Calculated properties

[r2SCAN with HSE06 band edges] KAuS₅ in Ibam, substitutional phosphorus on the sulfur site (P_S), 16k site at (0.21, 0.18, 0.11): (0/+) thermodynamic transition level above the valence band edge = 0.83 eV, (0/+) thermodynamic transition level below the conduction band edge = 1.79 eV, (−/0) thermodynamic transition level above the valence band edge = 1.56 eV, (−/0) thermodynamic transition level below the conduction band edge = 1.06 eV
[PBE0] β-gallium(III) oxide, substitutional carbon on the oxygen site adjacent to lithium in an interstitial position (C_O–Liᵢ): (−/+) thermodynamic transition level above the valence band edge = 3.71 eV